Simulation summary

compound & symmetry & case & method & remark & result \\
\hline
α-cristobalite SiO2(101) with 4.9 single silanols per nm² & - & reaction O-GaMe2* + tBuOH → O-GaMe(OtBu)* + CH4 (co-reactant's ligand exchange; following O-H* + GaMe3 → O-GaMe2* + CH4; the grafted Ga is bonded to one O and one OH of the surface), 1.63 nm² cell & r2SCAN+rVV10 & - & change in zero-point energy from the adsorbed initial state to the transition state -0.17 eV; zero-point energy correction to the transition-state energy relative to the separated reactants -0.15 eV; vibrational zero-point contribution to the adsorption energy ΔE_ads in the pre-reaction complex 0.02 eV; ZPE contribution to ΔE_rxn (separated products relative to separated reactants) -0.07 eV \\
diamond cubic Si & Fd-3m & S on Si's site, charge +1, spin 1/2, about Td symmetry, nucleus: Si with 4 Si at 2.35 to 2.37 Å, 3.77 Å from the atom with the most spin, mean of 12 alike & PBEsol on HSE06 geometries & the isotropic part lacks core polarization & isotropic HFCC of ²⁹Si -9.19 MHz; axial spin-dipolar term b of the ²⁹Si A-tensor (A∥ = a_iso + 2b) -0.54 MHz \\
Pca2₁ Hf0.75Zr0.25O2 with 3.12% Si on the cation sites & - & 0 GPa, one Hf23Zr8SiO64 quasirandom supercell, spatially uniform +P to −P switching, cross-plane oxygen motion through Pbcm & DFT-LDA & not checked against measurements & activation barrier for ferroelectric switching 159.9 meV per formula unit; reaction energy of polarization switching, E_final − E_initial, without dopant rearrangement -0.8 meV per formula unit; Psp (half the switching charge along c) 72.0 μC cm⁻² \\
fluorinated (-111) surface of monoclinic HfO2, carrying 18.3 F per nm², after 4.6 exchanges per nm², each of an O for 2 F & - & one impact of a neutral 25 eV Ar atom, incident along the surface normal, aim point 0.1 Å from the topmost Hf, trajectory 1.35 Å from one F (1.2 Å above the top) and 1.67 Å from another F (1.0 Å above the top), T = 0 K & r2SCAN molecular dynamics & not checked against measurements; the total energy wasn't well conserved; one trajectory, not a mean & kinetic energy of the scattered Ar 7.35 eV; scattered Ar energy normalized to its incident energy 29.4 % \\
amorphous InGaZnO4 (a-InGaZnO4) & - & O atom (bonded to 1 In, 2 Ga and 1 Zn; 2.62 Å from the defect) at interstitial H (charge +1; as a hydroxyl; nearest metals Ga at 2.3 Å, In at 2.5 Å, Zn at 2.5 Å, In at 2.8 Å and In at 3.4 Å) & LAK on r2SCAN geometries & such values missed their lab check; a learned potential made the glass; includes a lasting rearrangement of the glass & oxygen-17 quadrupolar coupling C_Q -3.86 MHz \\
4H-SiC & P63mc & C on Si's site next to Cl on C's site, 4H polytype, charge +3, on the Si site with 4 C at 1.88 to 1.89 Å and the C site with 4 Si at 1.88 to 1.90 Å, atom: C with 3 C at 1.52 to 1.53 Å, part of the defect & HSE06 ΔSCF on r2SCAN geometries & such values missed their lab check & C 1s BE shift referenced to the mean over C sites in the pristine host 4.72 eV \\
fluorinated m-ZrO2(-111) with 18.0 F/nm² & - & reaction Zr* + F* + H2O(g) → Zr(OH)* + HF(g) at a top Zr atom (originally bonded to 6 F; already out on the surface, 6.4 Å from its lattice site), rebuilt surface structure, A_cell = 1.33 nm² & rev-vdW-DF2//r2SCAN+rVV10 & not checked against measurements; includes a rearrangement of the surface; the surface has many rebuilt forms, and lower ones may exist; the surface is metastable, as it has a lower form & ligand uptake energy (negative = exothermic) 0.63 eV \\
amorphous oxide of In and Zn in the atomic ratio 5:1 & - & In atom (bonded to 5 O at 2.06 to 2.30 Å) (the lower in coupling of 2 such), non-defective cell, melt-quench realization 5 & HSE06 on r2SCAN geometries & such values missed their lab check, which had only other elements; a learned potential made the glass & quadrupole coupling constant C_Q of ¹¹⁵In -243 MHz \\
ordered PbZr0.5Ti0.5O3 & R3m, No. 160 & interstitial chromium atom & HSE06 hybrid DFT & a lower state may be missing; less sure for a partly filled d or f shell; the host's gap is unsure; this method missed its lab check & double donor level (+2/+1) above Ev 2.99 eV; double donor level (+2/+1) below Ec 0.93 eV \\
gas-phase addition MoO2Br2 + SiH3N(CH3)2 → MoO(N(CH3)2)(SiH3O)Br2 & - & - & transition-state theory with Eckart tunneling on r2SCAN-D4//ωB97X-D3(BJ) & not checked against measurements; may be far slower at low pressure & log₁₀ of the second-order rate constant (cm³ molecule⁻¹ s⁻¹) in the infinite-pressure limit at 100 °C -18.5; log₁₀ of the second-order rate constant (cm³ molecule⁻¹ s⁻¹) in the infinite-pressure limit at 200 °C -18.1; log₁₀ of the second-order rate constant (cm³ molecule⁻¹ s⁻¹) in the infinite-pressure limit at 300 °C -17.8; log₁₀ of the second-order rate constant (cm³ molecule⁻¹ s⁻¹) in the infinite-pressure limit at 400 °C -17.6 \\
short-circuited Pt(111)/wurtzite AlN(0001)/Pt(111) capacitor & - & 8 cation planes thick, fcc Pt strained to fit the film, abrupt single-domain model, with 1/3 N added for each outermost cation at its top interface, polarized toward the top interface & TASK on r2SCAN+rVV10 geometries & the same calculation in HSE06 missed its lab check; an electrode reconstructed & electron SBH at the interface on the tail side of the polarization vector 4.39 eV; electron SBH at the interface on the head side of the polarization vector 3.87 eV; p-type Schottky barrier with polarisation pointing away from the interface 1.61 eV; p-type Schottky barrier with polarisation pointing towards the interface 2.13 eV \\
Ni/Pt(100) (single adatom) & - & - & transition-state theory on RPBE with r2SCAN+rVV10's prefactor & the same calculation in r2SCAN+rVV10 missed its lab check on barriers; the prefactor is assumed, and may be tenfold off & per-path rate constant for adatom exchange with a surface atom at 25 °C 8300 s⁻¹; per-path rate constant for adatom exchange with a surface atom at 100 °C 460000 s⁻¹; per-path rate constant for adatom exchange with a surface atom at 250 °C 4.5e+07 s⁻¹; per-path rate constant for adatom exchange with a surface atom at 400 °C 5.7e+08 s⁻¹ \\